First-principles data

| Formula | Symmetry | Method | net magnetization [Bohr magnetons per atom] |
|---|---|---|---|
| tetragonal ZrOTe | P4/nmm | DFT-HSE06 | 0.0 |